Within r²SCAN+rVV10, the reaction Ge-Se + HF → Ge-F + H-Se of one molecule with one Ge-Se bond in amorphous GeSe2 (at one 2.4 Å bond picked for a low product, with the attacked Ge bonded to 4 Se, and the leaving Se to 2 Ge at an angle of 79° to the bond, in the product) (remark: a learned potential made the glass) is found to have a distance from the attacked Ge to the leaving Se of 3.95 Å, a distance from the attacked Ge to the molecule's F of 1.77 Å, a distance from the molecule's F to the transferred H of 4.31 Å and a distance from the leaving Se to the transferred H of 1.48 Å.
Within r²SCAN+rVV10, the reaction Ge-Se + HF → Ge-F + H-Se of one molecule with one Ge-Se bond in a-GeSe (at one 2.55 Å bond picked for a low transition state, with the attacked Ge bonded to 2 Se, and the leaving Se to 2 Ge at an angle of 107° to the bond, in the product) (remark: a learned potential made the glass; the attacked bond doesn't fully break) is found to have a distance from the attacked Ge to the leaving Se of 2.74 Å, a distance from the attacked Ge to the molecule's F of 1.88 Å, a distance from the molecule's F to the transferred H of 2.59 Å and a distance from the leaving Se to the transferred H of 1.49 Å.